Q: What does r²SCAN0 give for Y3Ga2InN6 (#12)?
A: The calculated energy band gap is 2.20 eV.

Q: What does DFT (LDA) give for Ag3Al (#139)?
A: The ΔH_f is -0.11 eV atom⁻¹.

Task: estimate the MS-PBEl result for Sn2GePb5 (Cmm2) (+1% biaxial strain in the (001) plane).
Answer: calculated energy band gap 0.00 eV

Q: What does mBEEF give for BaSnHgO2Cl2 (Cm)?
A: The V/N is 24.2 Å³ per atom.